DFT results

Within DLPNO-CCSD(T)/CBS//B3LYP-D4 plus ωB97M-V/SMD solvation, the wet chemical oxidation of the Ge-Si bond in SiGe (cluster model GeH$_{2}$(SiH$_{3}$)-SiH$_{3}$) by HO$_{2}$⁻ in water (stepwise oxidative pathway, 1 M etchant, 3 added explicit waters) (remark: this method missed its lab check) is found to have a free energy of the pre-reaction complex with respect to the isolated reactants at 25 °C of 15.9 kJ/mol, a free energy of the Si–O bond-forming transition state TS1 relative to the isolated reactants at 25 °C of 38.1 kJ/mol, a ΔG (separated reactants → intermediate, bond uncleaved, T = 25 °C) of 14.0 kJ/mol, a Gibbs energy of the second transition state relative to the separated reactants (Ge-O forms, Ge-Si breaks and O-O breaks, 25 °C) of 33.6 kJ/mol and a Gibbs energy ΔG of the post-reactive complex relative to the reactants at infinite separation (25 °C) of -422.1 kJ/mol.

N$_{2}$H$_{4}$/Ge(100)-(2×1)-H (one H bonded to each dimer atom) (non-dissociative adsorption, θ = 0.78 nm⁻²) was studied in RPBE-D3//r2SCAN+rVV10 (remark: not checked against measurements), where its adsorption energy, negative when adsorption is favourable equals -0.28 eV.

the gas-phase reaction Ru(CO)4(thf) → Ru(CO)4 + THF (thf: tetrahydrofuran) was studied in a collision-limit estimate on r2SCAN-D4//PBE0-D3(BJ) (remark: not checked against measurements), where its log10 of an upper bound on the high-pressure rate constant in s⁻¹ at 200 °C equals 10.8 and its log10 of an upper bound on the high-pressure rate constant in s⁻¹ at 300 °C equals 12.2.

Within PBEsol, Ni diffusion along the Σ5 (210)[001] symmetric tilt grain boundary in fcc Ag (remark: the same calculation in r2SCAN missed its lab check) is found to have an E$_{m}$ of the substitutional Ni–Ag vacancy pair along [001] of 0.98 eV and an E$_{m}$ of the substitutional Ni–Ag vacancy pair along [1$\bar{2}$0] of 1.05 eV.